First-principles data

Within RPBE//r2SCAN+rVV10, the reaction Ga(NMe2)* + F* + Ga(NMe2)3(g) → Ga(NMe2)2* + GaF(NMe2)2(g) at a top Ga atom (originally bonded to 3 N and 3 F) on 3/4-ML F-covered GaN(0001) (ML = one F per top Ga) (surface area of 1.40 nm² per cell) (remark: not checked against measurements; a state may be metastable; the polar slab has an unscreened field) is found to have a ΔE_rxn for the ligand-uptake step of 0.28 eV.
Within RPBE//r2SCAN+rVV10, the reaction Pd(PEt3)* + PEt3(g) → Pd(PEt3)2* at a top Pd atom (originally bonded to 4 Cl) on α-PdCl2(110) (1.55 nm² cell) (remark: not checked against measurements) is found to have a ΔE_rxn for the ligand-uptake step of -0.30 eV.